Relaxed structures from a DFT study of these cases:
- bis(hexafluoroacetylacetonato)copper adsorbed on a full inhibitor layer of aniline (bound by aniline → C6H6N* + ½ H2; 1.9 per nm²) on bare Ru(0001)
- the reaction Cu(hfac)2 → Cu(hfac)* + hfac* (Cu(hfac)2 = bis(hexafluoroacetylacetonato)copper) at a full inhibitor layer of aniline (bound by aniline → C6H6N* + ½ H2; 1.9 per nm²) on bare Ru(0001)
- bis(hexafluoroacetylacetonato)copper adsorbed on a full inhibitor layer of aniline (bound by aniline → C6H6N* + ½ H2; 1.9 per nm²), less one molecule per cell, on bare Ru(0001)
- the reaction Cu(hfac)2 → Cu(hfac)* + hfac* (Cu(hfac)2 = bis(hexafluoroacetylacetonato)copper) at a full inhibitor layer of aniline (bound by aniline → C6H6N* + ½ H2; 1.9 per nm²), less one molecule per cell, on bare Ru(0001)

They can include metastable forms and reference structures, such as a clean host or a free molecule. Learned potentials proposed many of the starting structures, and made any amorphous part.

A slab (C22CuF12H14N2O4Ru100), relaxed in r2SCAN+rVV10 with the first 50 atoms held:
155
Lattice="13.485 0 0 -6.7425 11.6784 0 0 0 27.5" pbc="T T F"
Ru 0 1.557 6
Ru 2.697 1.557 6
Ru 5.394 1.557 6
Ru 8.091 1.557 6
Ru 10.788 1.557 6
Ru -1.349 3.893 6
Ru 1.348 3.893 6
Ru 4.045 3.893 6
Ru 6.742 3.893 6
Ru 9.439 3.893 6
Ru -2.697 6.229 6
Ru 0 6.229 6
Ru 2.697 6.229 6
Ru 5.394 6.229 6
Ru 8.091 6.229 6
Ru -4.046 8.564 6
Ru -1.349 8.564 6
Ru 1.348 8.564 6
Ru 4.045 8.564 6
Ru 6.742 8.564 6
Ru -5.394 10.9 6
Ru -2.697 10.9 6
Ru 0 10.9 6
Ru 2.697 10.9 6
Ru 5.394 10.9 6
Ru 1.348 0.779 8.126
Ru 4.045 0.779 8.126
Ru 6.742 0.779 8.126
Ru 9.439 0.779 8.126
Ru 12.136 0.779 8.126
Ru 0 3.114 8.126
Ru 2.697 3.114 8.126
Ru 5.394 3.114 8.126
Ru 8.091 3.114 8.126
Ru 10.788 3.114 8.126
Ru -1.349 5.45 8.126
Ru 1.348 5.45 8.126
Ru 4.045 5.45 8.126
Ru 6.742 5.45 8.126
Ru 9.439 5.45 8.126
Ru -2.697 7.786 8.126
Ru 0 7.786 8.126
Ru 2.697 7.786 8.126
Ru 5.394 7.786 8.126
Ru 8.091 7.786 8.126
Ru -4.046 10.121 8.126
Ru -1.349 10.121 8.126
Ru 1.348 10.121 8.126
Ru 4.045 10.121 8.126
Ru 6.742 10.121 8.126
Ru 2.688 1.559 10.242
Ru -1.344 3.876 10.242
Ru 1.359 3.891 10.239
Ru 4.053 3.895 10.247
Ru 6.749 3.883 10.247
Ru 0.017 6.239 10.241
Ru 5.392 6.225 10.224
Ru 6.742 8.564 10.249
Ru -2.698 10.898 10.227
Ru -0.007 1.559 10.276
Ru 5.397 1.551 10.254
Ru 8.095 1.551 10.253
Ru 10.794 1.562 10.27
Ru 9.44 3.88 10.25
Ru -2.697 6.228 10.265
Ru 2.703 6.236 10.258
Ru 8.077 6.235 10.257
Ru -4.042 8.562 10.274
Ru -1.347 8.555 10.262
Ru 1.344 8.567 10.267
Ru 4.037 8.566 10.25
Ru -5.39 10.904 10.259
Ru -0.002 10.901 10.259
Ru 2.7 10.907 10.262
Ru 5.399 10.904 10.255
Ru -1.346 5.45 12.248
Ru 12.147 0.748 12.305
Ru 1.322 0.797 12.308
Ru 4.029 0.824 12.309
Ru 6.765 0.8 12.344
Ru 9.454 0.76 12.298
Ru 0.045 3.113 12.305
Ru 2.696 3.112 12.269
Ru 5.406 3.114 12.287
Ru 8.119 3.107 12.278
Ru 1.329 5.416 12.28
Ru 4.036 5.437 12.339
Ru 6.771 5.411 12.333
Ru 9.439 5.441 12.273
Ru -2.692 7.72 12.329
Ru 2.692 7.835 12.302
Ru 5.381 7.825 12.311
Ru -4.047 10.132 12.328
Ru -1.33 10.097 12.321
Ru 1.403 10.117 12.29
Ru 4.044 10.153 12.29
Ru 6.721 10.155 12.288
Ru 10.777 3.113 12.376
Ru 0.031 7.758 12.359
Ru 8.095 7.798 12.358
O 0.316 4.581 14.062
Cu -2.672 5.917 14.313
C 2.943 0.044 14.421
C 5.434 0.088 14.423
C 4.168 0.789 14.444
C 4.255 6.992 14.413
C 6.747 7.011 14.442
C 5.488 7.729 14.444
N 6.583 0.821 14.459
C 5.486 4.861 14.455
C 4.234 5.56 14.492
C 6.738 5.559 14.488
O 0.249 7.599 14.461
N 7.897 7.736 14.484
C -2.554 9.61 14.473
C -3.812 10.292 14.489
C -1.312 10.317 14.466
O 10.837 3.512 14.553
H 2.026 0.571 14.691
H 5.496 3.807 14.737
H 3.346 7.529 14.695
H 7.361 0.25 14.788
H 8.675 7.142 14.782
H -2.534 8.558 14.76
H -0.421 9.823 14.825
H 4.172 1.793 14.85
H 3.37 5.069 14.919
H 7.612 5.06 14.897
H 5.498 8.732 14.857
H -4.684 9.771 14.868
F 11.62 0.818 15.209
F 9.474 1.146 15.16
C 0.675 4.696 15.3
F 0.237 2.381 15.6
F 2.304 3.017 15.609
C 0.631 7.175 15.584
C 10.817 3.012 15.709
C 10.617 1.489 15.798
C 1.039 3.384 15.974
C 0.842 5.859 16.024
F 1.595 9.29 16.034
O -2.518 6.002 16.191
C 0.886 8.29 16.607
C 10.946 3.705 16.918
F -0.27 8.825 17.036
F 10.518 1.04 17.051
C -2.451 5.089 17.061
H 1.152 5.744 17.052
F 1.027 3.45 17.308
F 1.569 7.883 17.683
H 10.972 3.119 17.822
C -2.268 5.655 18.477
F -1.148 6.395 18.537
F -3.299 6.451 18.792
F -2.178 4.708 19.422

A slab (C22CuF12H14N2O4Ru100, net moment 0.7 μB), relaxed in r2SCAN+rVV10 with the first 50 atoms held:
155
Lattice="13.485 0 0 -6.7425 11.6784 0 0 0 27.5" pbc="T T F"
Ru 0 1.557 6
Ru 2.697 1.557 6
Ru 5.394 1.557 6
Ru 8.091 1.557 6
Ru 10.788 1.557 6
Ru -1.349 3.893 6
Ru 1.348 3.893 6
Ru 4.045 3.893 6
Ru 6.742 3.893 6
Ru 9.439 3.893 6
Ru -2.697 6.229 6
Ru 0 6.229 6
Ru 2.697 6.229 6
Ru 5.394 6.229 6
Ru 8.091 6.229 6
Ru -4.046 8.564 6
Ru -1.349 8.564 6
Ru 1.348 8.564 6
Ru 4.045 8.564 6
Ru 6.742 8.564 6
Ru -5.394 10.9 6
Ru -2.697 10.9 6
Ru 0 10.9 6
Ru 2.697 10.9 6
Ru 5.394 10.9 6
Ru 1.348 0.779 8.126
Ru 4.045 0.779 8.126
Ru 6.742 0.779 8.126
Ru 9.439 0.779 8.126
Ru 12.136 0.779 8.126
Ru 0 3.114 8.126
Ru 2.697 3.114 8.126
Ru 5.394 3.114 8.126
Ru 8.091 3.114 8.126
Ru 10.788 3.114 8.126
Ru -1.349 5.45 8.126
Ru 1.348 5.45 8.126
Ru 4.045 5.45 8.126
Ru 6.742 5.45 8.126
Ru 9.439 5.45 8.126
Ru -2.697 7.786 8.126
Ru 0 7.786 8.126
Ru 2.697 7.786 8.126
Ru 5.394 7.786 8.126
Ru 8.091 7.786 8.126
Ru -4.046 10.121 8.126
Ru -1.349 10.121 8.126
Ru 1.348 10.121 8.126
Ru 4.045 10.121 8.126
Ru 6.742 10.121 8.126
Ru -0.008 1.556 10.244
Ru 10.808 1.566 10.234
Ru -1.332 3.892 10.239
Ru 2.7 6.23 10.246
Ru 5.393 6.226 10.221
Ru -1.348 8.554 10.246
Ru 1.348 8.557 10.248
Ru 6.744 8.564 10.247
Ru -2.701 10.908 10.232
Ru -0.005 10.907 10.245
Ru 2.701 10.893 10.227
Ru 2.693 1.559 10.254
Ru 5.39 1.553 10.275
Ru 8.084 1.569 10.274
Ru 1.361 3.894 10.251
Ru 4.058 3.884 10.252
Ru 6.747 3.877 10.272
Ru 9.441 3.893 10.252
Ru -2.693 6.227 10.261
Ru 0.011 6.227 10.258
Ru 8.086 6.235 10.269
Ru -4.046 8.562 10.255
Ru 4.04 8.556 10.25
Ru -5.391 10.907 10.255
Ru 5.401 10.923 10.262
Ru 9.449 0.717 12.244
Ru 1.313 0.815 12.303
Ru 0.049 3.131 12.287
Ru 2.677 3.126 12.285
Ru 5.396 3.109 12.313
Ru 1.331 5.434 12.294
Ru 4.028 5.432 12.34
Ru 6.751 5.435 12.31
Ru -1.307 5.484 12.291
Ru 9.469 5.467 12.285
Ru -2.669 7.749 12.292
Ru 0.026 7.752 12.292
Ru 2.654 7.803 12.31
Ru 5.378 7.821 12.304
Ru -4.053 10.118 12.337
Ru -1.331 10.075 12.299
Ru 1.379 10.063 12.257
Ru 4.025 10.115 12.275
Ru 6.74 10.157 12.284
Ru 6.768 0.741 12.361
Ru 12.093 0.743 12.41
Ru 4.017 0.81 12.367
Ru 8.156 3.124 12.378
Ru 10.859 3.185 12.386
Ru 8.088 7.801 12.352
O 9.719 0.484 14.228
N 6.748 0.229 14.445
C 11.02 0.871 14.363
C 11.243 2.319 14.395
O 8.873 3.257 14.401
C 10.237 3.366 14.426
C 5.351 4.932 14.423
C 6.697 7.022 14.416
C 4.206 7.099 14.412
C 5.467 7.779 14.435
C -2.875 9.534 14.445
C 3.014 0.162 14.481
C 4.344 0.685 14.504
C 6.639 5.574 14.453
C 4.132 5.669 14.49
N 7.867 7.726 14.45
C -1.518 10.02 14.465
C -3.985 10.422 14.504
C -1.288 11.439 14.453
H 5.332 3.888 14.726
H 3.32 7.674 14.693
H -3.035 8.492 14.722
H 0.661 11.152 14.663
H 2.205 0.824 14.787
H -1.297 2.618 14.841
H 8.613 7.128 14.79
H 5.527 8.783 14.831
H 4.533 1.669 14.913
Cu 7.721 1.805 14.85
H 7.471 5.023 14.88
H 3.25 5.205 14.916
H -0.742 9.379 14.869
H -4.93 10.05 14.881
F 9.89 5.645 15.011
C 10.604 4.519 15.334
F -1.586 4.868 15.287
F 13.046 0.173 15.447
C 11.692 0.134 15.514
F 4.585 10.516 15.533
O 6.494 2.904 16.179
O 8.429 0.948 16.629
F 10.301 4.249 16.608
F 11.362 0.651 16.706
F 3.755 2.997 16.706
C 5.995 2.386 17.207
F 0.921 9.959 17.328
C 7.63 0.621 17.528
C 4.707 3.086 17.674
C 6.448 1.273 17.912
F 4.928 4.392 17.875
C 1.227 10.957 18.199
F 2.525 10.856 18.479
H 5.882 0.904 18.752
F 4.182 2.576 18.791
F 0.536 10.726 19.324

A slab (C22CuF12H14N2O4Ru100, net moment 0.8 μB), relaxed in r2SCAN+rVV10 with the first 50 atoms held:
155
Lattice="13.485 0 0 -6.7425 11.6784 0 0 0 27.5" pbc="T T F"
Ru 0 1.557 6
Ru 2.697 1.557 6
Ru 5.394 1.557 6
Ru 8.091 1.557 6
Ru 10.788 1.557 6
Ru -1.349 3.893 6
Ru 1.348 3.893 6
Ru 4.045 3.893 6
Ru 6.742 3.893 6
Ru 9.439 3.893 6
Ru -2.697 6.229 6
Ru 0 6.229 6
Ru 2.697 6.229 6
Ru 5.394 6.229 6
Ru 8.091 6.229 6
Ru -4.046 8.564 6
Ru -1.349 8.564 6
Ru 1.348 8.564 6
Ru 4.045 8.564 6
Ru 6.742 8.564 6
Ru -5.394 10.9 6
Ru -2.697 10.9 6
Ru 0 10.9 6
Ru 2.697 10.9 6
Ru 5.394 10.9 6
Ru 1.348 0.779 8.126
Ru 4.045 0.779 8.126
Ru 6.742 0.779 8.126
Ru 9.439 0.779 8.126
Ru 12.136 0.779 8.126
Ru 0 3.114 8.126
Ru 2.697 3.114 8.126
Ru 5.394 3.114 8.126
Ru 8.091 3.114 8.126
Ru 10.788 3.114 8.126
Ru -1.349 5.45 8.126
Ru 1.348 5.45 8.126
Ru 4.045 5.45 8.126
Ru 6.742 5.45 8.126
Ru 9.439 5.45 8.126
Ru -2.697 7.786 8.126
Ru 0 7.786 8.126
Ru 2.697 7.786 8.126
Ru 5.394 7.786 8.126
Ru 8.091 7.786 8.126
Ru -4.046 10.121 8.126
Ru -1.349 10.121 8.126
Ru 1.348 10.121 8.126
Ru 4.045 10.121 8.126
Ru 6.742 10.121 8.126
Ru -0.007 1.557 10.243
Ru 10.807 1.565 10.234
Ru -1.333 3.891 10.24
Ru 2.699 6.23 10.246
Ru 5.392 6.227 10.22
Ru -1.349 8.554 10.245
Ru 1.349 8.557 10.247
Ru 6.744 8.563 10.248
Ru -2.701 10.908 10.232
Ru -0.005 10.908 10.245
Ru 2.701 10.894 10.228
Ru 2.694 1.558 10.254
Ru 5.391 1.553 10.277
Ru 8.083 1.569 10.277
Ru 1.361 3.894 10.25
Ru 4.057 3.884 10.252
Ru 6.746 3.875 10.272
Ru 9.441 3.892 10.253
Ru -2.694 6.226 10.261
Ru 0.01 6.226 10.258
Ru 8.086 6.234 10.269
Ru -4.046 8.562 10.255
Ru 4.039 8.557 10.252
Ru -5.391 10.906 10.254
Ru 5.401 10.922 10.26
Ru 9.452 0.714 12.25
Ru 1.315 0.815 12.302
Ru 0.048 3.131 12.286
Ru 2.677 3.125 12.284
Ru 5.395 3.108 12.314
Ru 1.329 5.433 12.294
Ru 4.028 5.434 12.336
Ru 6.748 5.435 12.305
Ru -1.308 5.483 12.291
Ru 9.468 5.465 12.285
Ru -2.67 7.748 12.292
Ru 0.026 7.751 12.291
Ru 2.653 7.801 12.311
Ru 5.378 7.82 12.302
Ru -4.052 10.117 12.338
Ru -1.332 10.075 12.296
Ru 1.378 10.062 12.256
Ru 4.022 10.117 12.276
Ru 6.741 10.157 12.284
Ru 6.77 0.739 12.37
Ru 12.098 0.745 12.404
Ru 4.016 0.809 12.373
Ru 8.156 3.123 12.377
Ru 10.857 3.183 12.388
Ru 8.086 7.799 12.352
O 9.763 0.435 14.228
C 11.051 0.863 14.362
C 11.239 2.316 14.398
O 8.864 3.249 14.397
C 10.228 3.357 14.429
C 5.318 4.938 14.422
C 6.612 5.57 14.447
C 6.68 7.019 14.413
C 4.189 7.112 14.415
N 7.855 7.716 14.448
C 5.454 7.782 14.433
C -2.888 9.531 14.444
C 3.024 0.168 14.485
N 6.761 0.2 14.459
C 4.359 0.679 14.512
C 4.106 5.683 14.489
C -1.526 10.007 14.461
C -3.989 10.43 14.506
C -1.28 11.423 14.458
H 5.288 3.895 14.727
H 3.307 7.693 14.696
H -3.057 8.492 14.722
H 0.668 11.113 14.655
H 2.222 0.836 14.793
Cu 7.721 1.787 14.842
H -1.303 2.629 14.842
H 8.596 7.112 14.788
H 5.521 8.787 14.823
H 4.56 1.658 14.93
H 7.44 5.014 14.875
H 3.216 5.222 14.9
H -0.755 9.353 14.856
H -4.938 10.068 14.883
F 9.876 5.635 15.017
C 10.589 4.509 15.341
F -1.602 4.859 15.306
F 13.107 0.204 15.416
C 11.755 0.147 15.51
F 4.666 10.525 15.549
O 6.347 2.821 16.087
O 8.574 1.182 16.625
F 10.276 4.237 16.613
F 11.445 0.67 16.705
F 3.756 2.831 16.99
C 6.088 2.532 17.28
C 8.017 1.122 17.738
F 4.892 4.527 17.713
C 4.793 3.189 17.786
C 6.815 1.721 18.146
F 2.436 10.798 18.24
C 8.798 0.289 18.774
F 4.468 2.866 19.04
H 6.457 1.561 19.15
F 9.902 0.947 19.157
F 8.083 0.017 19.878

A slab (C22CuF12H14N2O4Ru100), relaxed in r2SCAN+rVV10 with the first 50 atoms held:
155
Lattice="13.485 0 0 -6.7425 11.6784 0 0 0 27.5" pbc="T T F"
Ru 0 1.557 6
Ru 2.697 1.557 6
Ru 5.394 1.557 6
Ru 8.091 1.557 6
Ru 10.788 1.557 6
Ru -1.349 3.893 6
Ru 1.348 3.893 6
Ru 4.045 3.893 6
Ru 6.742 3.893 6
Ru 9.439 3.893 6
Ru -2.697 6.229 6
Ru 0 6.229 6
Ru 2.697 6.229 6
Ru 5.394 6.229 6
Ru 8.091 6.229 6
Ru -4.046 8.564 6
Ru -1.349 8.564 6
Ru 1.348 8.564 6
Ru 4.045 8.564 6
Ru 6.742 8.564 6
Ru -5.394 10.9 6
Ru -2.697 10.9 6
Ru 0 10.9 6
Ru 2.697 10.9 6
Ru 5.394 10.9 6
Ru 1.348 0.779 8.126
Ru 4.045 0.779 8.126
Ru 6.742 0.779 8.126
Ru 9.439 0.779 8.126
Ru 12.136 0.779 8.126
Ru 0 3.114 8.126
Ru 2.697 3.114 8.126
Ru 5.394 3.114 8.126
Ru 8.091 3.114 8.126
Ru 10.788 3.114 8.126
Ru -1.349 5.45 8.126
Ru 1.348 5.45 8.126
Ru 4.045 5.45 8.126
Ru 6.742 5.45 8.126
Ru 9.439 5.45 8.126
Ru -2.697 7.786 8.126
Ru 0 7.786 8.126
Ru 2.697 7.786 8.126
Ru 5.394 7.786 8.126
Ru 8.091 7.786 8.126
Ru -4.046 10.121 8.126
Ru -1.349 10.121 8.126
Ru 1.348 10.121 8.126
Ru 4.045 10.121 8.126
Ru 6.742 10.121 8.126
Ru 0.012 1.571 10.232
Ru 10.79 1.56 10.22
Ru -1.329 3.896 10.225
Ru 1.366 3.901 10.247
Ru 5.396 6.229 10.223
Ru -1.353 8.549 10.246
Ru 1.352 8.558 10.244
Ru -2.698 10.901 10.228
Ru 2.7 1.558 10.255
Ru 5.392 1.553 10.266
Ru 8.087 1.57 10.27
Ru 4.059 3.888 10.252
Ru 6.748 3.881 10.26
Ru 9.448 3.898 10.261
Ru -2.691 6.228 10.265
Ru 0.008 6.226 10.259
Ru 2.703 6.236 10.25
Ru 8.09 6.236 10.274
Ru -4.044 8.558 10.26
Ru 4.039 8.568 10.253
Ru 6.747 8.565 10.262
Ru -5.387 10.905 10.256
Ru -0.001 10.903 10.257
Ru 2.705 10.898 10.257
Ru 5.403 10.907 10.253
Ru 9.416 0.721 12.312
Ru 1.341 0.826 12.295
Ru 4.03 0.81 12.349
Ru 6.76 0.756 12.334
Ru 12.161 0.792 12.308
Ru 0.06 3.138 12.281
Ru 2.67 3.128 12.282
Ru 5.404 3.101 12.312
Ru 8.143 3.082 12.341
Ru 10.824 3.137 12.327
Ru 1.328 5.442 12.293
Ru 4.026 5.427 12.347
Ru 6.753 5.425 12.301
Ru -1.316 5.469 12.295
Ru 9.473 5.458 12.302
Ru -2.669 7.734 12.308
Ru 0.026 7.741 12.291
Ru 2.649 7.804 12.317
Ru 5.368 7.834 12.299
Ru -4.052 10.119 12.322
Ru -1.321 10.065 12.311
Ru 1.357 10.055 12.266
Ru 6.749 10.149 12.297
Ru 4.019 10.182 12.329
Ru 8.089 7.785 12.368
O 3.643 11.431 14.104
O 8.955 2.396 14.224
C 11.497 0.542 14.312
C 11.388 1.989 14.393
C 10.235 2.86 14.353
C 5.272 4.91 14.447
C 6.558 5.558 14.433
C 6.623 7.004 14.412
C 4.128 7.066 14.384
C 5.388 7.759 14.426
C -2.678 9.493 14.411
C -1.273 11.535 14.438
C 2.995 0.025 14.453
N 6.713 0.461 14.468
C 4.274 0.67 14.488
C 4.055 5.641 14.503
N 7.811 7.683 14.462
C -1.376 10.099 14.463
C -3.874 10.274 14.478
H 3.237 7.643 14.652
H -2.746 8.434 14.674
H 0.694 11.451 14.688
H 2.129 0.614 14.751
H -1.221 2.46 14.823
H 5.258 3.864 14.75
H 8.54 7.065 14.813
F 6.427 10.543 14.812
H 4.366 1.66 14.923
H 7.38 5.022 14.88
F 9.536 5.085 14.886
H 3.159 5.182 14.901
H 5.414 8.748 14.854
H -0.544 9.53 14.865
H -4.773 9.809 14.863
C 10.346 4.046 15.283
C 5.716 11.615 15.317
F -1.904 4.554 15.38
Cu 7.126 1.996 15.455
F -0.089 0.8 15.743
F 5.081 11.136 16.389
O 6.896 3.536 16.494
F 9.943 3.742 16.527
O 8.107 0.991 16.989
F 7.737 5.982 17.524
C 7.244 3.686 17.702
F 5.682 5.448 17.951
C 8.281 1.512 18.108
C 6.957 5.107 18.196
C 7.866 2.782 18.548
F 10.395 0.655 18.701
C 9.106 0.649 19.082
F 1.939 11.059 19.069
F 7.187 5.278 19.501
H 8.092 3.085 19.557
F 9.054 1.087 20.349

A slab (C22CuF12H14N2O4Ru100), relaxed in r2SCAN+rVV10 with the first 50 atoms held:
155
Lattice="13.485 0 0 -6.7425 11.6784 0 0 0 27.5" pbc="T T F"
Ru 0 1.557 6
Ru 2.697 1.557 6
Ru 5.394 1.557 6
Ru 8.091 1.557 6
Ru 10.788 1.557 6
Ru -1.349 3.893 6
Ru 1.348 3.893 6
Ru 4.045 3.893 6
Ru 6.742 3.893 6
Ru 9.439 3.893 6
Ru -2.697 6.229 6
Ru 0 6.229 6
Ru 2.697 6.229 6
Ru 5.394 6.229 6
Ru 8.091 6.229 6
Ru -4.046 8.564 6
Ru -1.349 8.564 6
Ru 1.348 8.564 6
Ru 4.045 8.564 6
Ru 6.742 8.564 6
Ru -5.394 10.9 6
Ru -2.697 10.9 6
Ru 0 10.9 6
Ru 2.697 10.9 6
Ru 5.394 10.9 6
Ru 1.348 0.779 8.126
Ru 4.045 0.779 8.126
Ru 6.742 0.779 8.126
Ru 9.439 0.779 8.126
Ru 12.136 0.779 8.126
Ru 0 3.114 8.126
Ru 2.697 3.114 8.126
Ru 5.394 3.114 8.126
Ru 8.091 3.114 8.126
Ru 10.788 3.114 8.126
Ru -1.349 5.45 8.126
Ru 1.348 5.45 8.126
Ru 4.045 5.45 8.126
Ru 6.742 5.45 8.126
Ru 9.439 5.45 8.126
Ru -2.697 7.786 8.126
Ru 0 7.786 8.126
Ru 2.697 7.786 8.126
Ru 5.394 7.786 8.126
Ru 8.091 7.786 8.126
Ru -4.046 10.121 8.126
Ru -1.349 10.121 8.126
Ru 1.348 10.121 8.126
Ru 4.045 10.121 8.126
Ru 6.742 10.121 8.126
Ru -0.016 1.558 10.244
Ru 10.801 1.554 10.242
Ru -1.348 3.909 10.21
Ru 1.356 3.901 10.236
Ru 9.436 3.897 10.246
Ru 0.013 6.231 10.25
Ru 5.389 6.227 10.228
Ru -1.348 8.559 10.244
Ru 4.043 8.555 10.237
Ru -2.695 10.897 10.23
Ru 2.687 10.915 10.247
Ru 5.392 1.544 10.264
Ru 8.098 1.545 10.268
Ru 2.689 1.551 10.26
Ru 4.058 3.894 10.267
Ru 6.735 3.878 10.255
Ru -2.702 6.236 10.255
Ru 2.7 6.234 10.252
Ru 8.084 6.235 10.265
Ru -4.049 8.566 10.263
Ru 1.352 8.569 10.251
Ru 6.747 8.554 10.255
Ru -5.384 10.914 10.251
Ru -0.004 10.9 10.256
Ru 5.399 10.903 10.254
Ru 1.271 0.808 12.314
Ru 4.031 0.795 12.318
Ru 6.774 0.773 12.342
Ru 9.499 0.766 12.324
Ru 2.682 3.126 12.283
Ru 5.396 3.099 12.303
Ru 8.117 3.102 12.28
Ru 0.007 3.19 12.315
Ru 10.78 3.193 12.341
Ru 4.023 5.437 12.343
Ru 6.774 5.387 12.321
Ru -1.333 5.502 12.283
Ru 1.325 5.461 12.288
Ru 9.484 5.451 12.279
Ru -2.666 7.749 12.3
Ru 0.043 7.75 12.285
Ru 2.662 7.809 12.297
Ru 5.393 7.797 12.334
Ru -4.055 10.121 12.329
Ru -1.314 10.061 12.343
Ru 1.4 10.096 12.281
Ru 4.038 10.09 12.269
Ru 6.736 10.105 12.282
Ru 8.106 7.774 12.365
Ru 12.151 0.706 12.503
O 0.065 1.132 14.123
O 10.721 1.081 14.105
C 10.817 2.446 14.305
C -0.057 2.498 14.295
N 6.626 0.729 14.446
C -1.377 3.102 14.381
C 5.567 4.665 14.411
C 6.815 6.817 14.439
C -2.435 9.455 14.42
Cu 5.325 10.528 14.358
C -1.238 11.634 14.431
C 4.218 0.629 14.464
C 4.304 5.353 14.496
C 6.813 5.373 14.474
C 4.316 6.778 14.478
C 5.545 7.515 14.469
N 7.963 7.552 14.473
C -3.713 10.116 14.491
C -1.205 10.185 14.494
C -3.727 11.536 14.513
H 5.595 3.602 14.673
H 8.746 6.955 14.746
H -2.401 8.391 14.672
H 7.44 0.21 14.779
H 2.098 0.337 14.831
H 3.415 7.307 14.785
H 4.219 1.623 14.893
F 8.527 2.68 14.936
F 2.235 2.811 14.906
H -1.395 4.078 14.851
H 3.446 4.835 14.903
H 7.693 4.868 14.85
H -4.57 9.571 14.874
H -0.308 9.705 14.872
H 5.567 8.477 14.964
C 9.809 2.914 15.328
C 0.935 3.016 15.308
F 0.821 4.331 15.539
O 3.772 10.175 15.505
F 9.896 4.237 15.581
O 6.631 10.467 15.815
F 9.959 2.274 16.498
F 0.827 2.382 16.485
F 1.983 8.517 16.748
C 3.887 9.912 16.728
C 6.31 10.172 16.994
F 1.683 10.605 17.237
C 2.535 9.576 17.375
F -5.113 9.16 17.536
C 5.043 9.882 17.511
C 7.522 10.121 17.938
F -5.3 11.286 17.909
H 4.955 9.637 18.557
F 2.618 9.28 18.676
F 7.192 9.866 19.211
